{"formula": "Co₂RhGa₄", "sg": "I4/mmm, No. 139", "xc": "r²SCAN", "shear modulus of elasticity [GPa]": 71.9, "Young's modulus E [GPa]": 187, "negative ratio of transverse to axial strain": 0.30, "mass density [g cm⁻³]": 8.58, "bulk modulus of elasticity [GPa]": 154, "universal anisotropy index A^U": 0.81}